First-principles data

α-cristobalite SiO2(101) with 4.9 single silanols per nm², reaction O-Fe(acac)2* + H2O → O-Fe(OH)(acac)* + Hacac (co-reactant's ligand exchange; following O-H* + Fe(acac)3 → O-Fe(acac)2* + Hacac; the grafted Fe is bonded to one O of the surface), 1.63 nm² cell
functional: r²SCAN+rVV10
remark: this method missed its lab check on barriers; a higher saddle may lie on the way; a lower path may exist
activation barrier (from the adsorbed state): 0.98 eV
transition-state energy (relative to the separated reactants): 0.11 eV
reverse barrier (from the adsorbed products): 0.05 eV
overall barrier (largest rise from any state to a later one, desorption included): 1.65 eV